Simulation summary

We ran Boltzmann equation in the hybrid HSE06 on Ca5 O6 V1 in No. 12 and found that its mean phonon Γ/ω (HSE06, 300 K) is 1.4 %.
When Ba1 Bi2 O4 in No. 12 is calculated with r2SCAN+rVV10, the crystallographic density D_x is 7.80 g/cm3, the energy above the lowest-energy combination of other phases is -11 meV atom⁻¹ and the E_coh per atom is 4.55 eV/atom.
When SnS2 in Fd-3m is calculated with perturbation theory (r2SCAN), the ε_∞ used in AMSET is 6.4.
When Au2 Ba1 Ge1 Se4 in No. 20 is calculated with r2SCAN+rVV10, the net spin moment is 0.0 μB per atom.
We ran DFT (PBEsol) on N1 Re2 in No. 194 and found that its calculated bandgap energy is 0.0 eV.
We ran DFT (r2SCAN) on the (211) surface of Nb2 Si2 W1 in No. 127 and found that its surface energy γ is 2.1 J/m^2.
When Ga1 La3 O1 in No. 221 is calculated with r2SCAN+rVV10, the bulk modulus B_0 is 75 GPa.
We ran DFT (r2SCAN) on Ba3 O9 Te2 in No. 194 and found that its formation energy is -2.2 eV/atom.
When Bi2 S2 Se1 in No. 62 is calculated with hybrid DFT (HSE06), the mean atomic volume is 28 Å^3/atom.
When B1 Hf1 in No. 63 is calculated with DFT (r2SCAN), the mean atomic volume is 13 Å^3/atom.
When Al1 Sc4 Zn3 in No. 166 is calculated with DFT (r2SCAN), the crystallographic density D_x is 4.47 g/cm3, the energy above the lowest-energy combination of other phases is -1 meV atom⁻¹ and the N(E_F) is 0.70 per eV per atom.
When Ca1 O4 Y1 in No. 8 is calculated with DFT (r2SCAN), the formation energy is -2.6 eV/atom.
When Nd2 Si3 Zn1 in No. 44 is calculated with DFT (r2SCAN), the mean atomic volume is 21 Å^3/atom.
When wurtz-stannite Cu2ZnSiS4 is calculated with r2SCANh, the calculated bandgap energy is 2.5 eV. Measurements on Cu2ZnSiS4 (Pmn21) find a band gap of 2.97 eV (wurtz-stannite, 300 K, indirect).
We ran DFT (r2SCAN) on Au4 Cs3 in No. 71 and found that its net spin moment is 0.0 μB per atom.
We ran AMSET without the carriers' screening of phonons (r2SCAN's bands fitted to HSE06's, with spin-orbit coupling) on Cu1 Se7 Sn1 Y3 in No. 173 and found that its AMSET electron drift mobility at T = 900 K is 7 cm² V⁻¹ s⁻¹, its peak n-type thermoelectric power factor S²σ at 900 K from AMSET is 6.4 μW/(cm K²), its S (AMSET, n_e = 10¹⁹ cm⁻³, T = 900 K) is -434 uV/K, its ZT at optimal n-type doping (T = 900 K, assumed κ_L) is 0.47, its AMSET-calculated n-type mobility at 900 K along the axis with the second-highest mobility is 3 cm² V⁻¹ s⁻¹ and its polar optical phonon scattering rate of electrons in the pure crystal at 900 K is 309.3 per ps.
We ran DFT (r2SCAN) on monazite-type CaSeO4 in No. 14 and found that its mean atomic volume is 13 Å^3/atom.
When B3 AlSb is calculated with DFT (PBEsol), the index of refraction from the PBEsol high-frequency dielectric constant is 3.60 and the lowest phonon energy at the wavevector connecting the VBM and CBM is 7.6 meV. In experiments on it, the refractive index is 3.4 (zincblende, at 785 nm).
When Bi1 Cl1 Te1 in No. 186 is calculated with r2SCAN+rVV10, the crystallographic density D_x is 6.23 g/cm3, the energy above the lowest-energy combination of other phases is -22 meV atom⁻¹ and the E_coh per atom is 2.84 eV/atom.
We ran DFT (r2SCAN) on the (010) surface of BaZnGeSe4 in Ama2 and found that its surface energy γ is 0.4 J/m^2.
When Mo1 O6 Rb1 Sb1 in No. 46 is calculated with r2SCAN's bands fitted to HSE06's (with spin-orbit coupling), the band gap used in the calculation (HSE06 with spin-orbit coupling) is 3.89 eV.
We ran DFT (r2SCAN) on O5 Sc2 Zr1 in No. 62 (remark: without LO-TO splitting) and found that its ω_max(Γ) is 718 cm^-1.
We ran an optimally tuned hybrid with spin-orbit coupling on Ca2Mg2CuP3 in P63/mmc and found that its calculated bandgap energy is 1.2 eV.
When O8 Ti1 W2 in No. 15 is calculated with hybrid DFT (HSE06), the calculated direct band gap is 3.98 eV.
We ran r2SCAN, for the best-conducting or the mean polarisation on La3 P4 Rh4 in No. 71 (remark: above a zero of ε1 at 0.51 eV that is too damped to count) and found that its energy of the first plasmon for the polarisation of highest conductivity or averaged over polarisations is 15.57 eV.
We ran DFT (r2SCAN) on TiGe in Pnma and found that its rms Fermi velocity is 3.53 10⁵ m/s, its a-axis plasma frequency is 1.98 eV, its intraband plasma frequency for b-axis polarisation is 2.01 eV and its intraband plasma frequency for c-axis polarisation is 2.06 eV.
We ran DFT (r2SCAN) on V4GaGeC2 in P-6m2 and found that its crystallographic density D_x is 6.54 g/cm3, its energy above the lowest-energy combination of other phases is 2 meV atom⁻¹, its E_coh per atom is 5.64 eV/atom and its N(E_F) is 0.43 per eV per atom.
When ordered ZnSe0.2S0.8 in No. 82 is calculated with r2SCAN+rVV10, the net spin moment is 0.0 μB per atom.
We ran r2SCAN+U on the (103) surface of F6 Mg1 Ni2 in No. 136 and found that its surface energy γ is 0.9 J/m^2.
We ran DFT (r2SCAN) on Cd3BeTe4 in I-42m (temperature: 300) and found that its lattice thermal conductivity κ_L in the c direction at 300 K from the phonon BTE with the r2SCAN functional is 3.88 W/m-K and its r2SCAN isotope effect P = (κ_pure − κ_nat)/κ_nat on the lattice thermal conductivity at 300 K is 1.81 %.
We ran r2SCAN's bands fitted to HSE06's (with spin-orbit coupling) on stannite CuZn2GaSe4 in I-42m and found that its band gap used in the calculation (HSE06 with spin-orbit coupling) is 1.69 eV.
When Cl6 K1 Mo1 Rb2 in No. 225 is calculated with hybrid DFT (HSE06), the net spin moment is 0.0 μB per atom.